DD-r2SCANH predicts that a neutral Al-on-P antisite in Al4PAs3 in I-42m (64-atom cell) has a total magnetization of the cell of 2 μB and a maximum site-projected spin moment of 0.216 μB.

r2SCAN meta-GGA gives chromium substituting for germanium (Cr_Ge) in dinickel germanide in P6_3/mmc (25% Cr substitution) a DOS within ~0.4 eV of E_F of 0.674 states/eV per atom, a degree of spin polarisation around E_F of 4.35 %, a total magnetization of the cell of 4.049 μB and a maximum site-projected spin moment of 2.799 μB.

DFT (PBEsol) gives the (010) face of Al6Ni5Pt in Cmmm (film 18.5 angstroms in thickness) a vacuum work function of 4.8 eV.

WC gives a neutral silicon vacancy defect (Vac_Si) (site 1 of 2) in LuSi2NbO8 in I-4 (60-atom host supercell, chemical potentials taken from the elemental phases) (remark: doubtful: it includes the strain energy of another functional's geometry) a formation energy E_f of 12.5 eV.

HSE06 hybrid DFT predicts that Pd2Si in P-62m has a DOS within ~0.4 eV of E_F of 0.168 states/eV per atom, a polycrystalline Young's modulus (Hill) of 167.4 GPa, an elastic stiffness c11 of 268.0 GPa, an elastic stiffness c12 of 176.0 GPa, an elastic stiffness c13 of 171.4 GPa and an elastic stiffness c33 of 216.5 GPa.

HSE06 hybrid DFT gives phosphorus substituting for selenium (P_Se) (next to 4 Zn) in ZnMgSSe in Cm (11.1% P substitution) (remark: doubtful) a total magnetization of the cell of 1 μB.

MS-PBEl predicts that CaYPt2 in P4/mmm has a DOS within ~0.2 eV of E_F of 0.404 states/eV per atom and a Fermi-surface average of v_F of 8.005 10⁵ m/s.

r2SCAN meta-GGA gives cobalt substituting for iron (Co_Fe) (next to 4 Fe and 8 Pd) in NiPd4Fe3 in C2/m (1/12 substitution) a lattice parameter a of 5.406 Å, a b of 5.407 Å, a c lattice constant of 7.852 Å, an average of the 12 shortest interatomic distances from the doping site of 2.670 Å and an atomic volume change ΔΩ/Ω_0 of -0.215 %.

r2SCAN meta-GGA predicts that LaZnGa3 in P21/m (remark: without LO-TO splitting) has a highest-frequency Γ mode without LO–TO splitting of 229 cm⁻¹.

r2SCAN meta-GGA predicts that a neutral In vacancy in Ag6InAl in R-3 (32-atom cell) has a DOS within ~0.4 eV of E_F of 0.293 states/eV per atom.

HSE06 hybrid DFT predicts that a (100)-oriented film of AuNiPdTi (approximately 8 Å thick, with Cd on the outermost Au sites) has a theoretical electronic band gap of 0.0 eV.

EAM (force field) predicts that the (10-10) face of Au3Co2Ti3 in P-62m (film 17.6 angstroms in thickness) has a surface energy σ of 1.5 J m⁻².

DFT (PBEsol) gives the (010) face of La2C2O in C2/c (film 8.6 angstroms in thickness) a mean nearest-neighbour (NN) spacing of 1.974 Å, a slab thickness between the outermost nuclei of 7.054 Å and a minimum nearest-neighbour distance of 1.276 Å.

HSE06 hybrid DFT predicts that Cu2Mg5Ca in Immm (remark: doubtful: it includes the strain energy of another functional's geometry) has an E_f of -0.1 eV/atom.

r2SCAN meta-GGA gives the (100) surface of LaTiIr2Ga in I-4m2 (6.1 Å film) a vacuum work function of 3.8 eV.

DFT-LDA gives a sheet of Ga2SeS in P2/m (1 layer) (remark: doubtful) a hole effective mass m_h* harmonically averaged over directions of 3.395 m_e.

DFT (PBEsol) gives AgCo in P3m1 an E_f of 0.3 eV/atom.

HSEsol predicts that cadmium substituting for silver (Cd_Ag) in phi-In2Ag in I4/mcm (1/8 substitution) has a DOS within ~0.4 eV of E_F of 0.327 states/eV per atom.

r2SCAN+rVV10 predicts that the (110) surface of ScCo in Pm-3m (6.5 Å film) has a maximum site-projected spin moment of 1.413 μB.

LAK gives La4As3N in Pm-3m (remark: doubtful: it includes the strain energy of another functional's geometry) an E_f of -1.4 eV/atom.

PET-OMat-S (machine-learned potential) predicts that manganese substituting for tantalum (Mn_Ta) (site 2 of 2) in IrTa in Pmma (1/12 substitution) has a substitution energy E_sub of 0.5 eV.

v2-sregTM gives InNb3 in Pm-3n a DOS within ~0.4 eV of E_F of 1.316 states/eV per atom.

HSE06 hybrid DFT gives the (100) face of Fe3Mn in I4/mmm (film 5.1 angstroms in thickness) a DOS within ~0.2 eV of E_F of 0.389 states/eV per atom, a degree of spin polarisation around E_F of -29.61 % and a maximum site-projected spin moment of 4.130 μB.

rev-vdW-DF2 predicts that a 2D sheet of SnMgSi2O6 in R3 (thickness of 2 layers) (remark: doubtful) has an IP of 4.4 eV.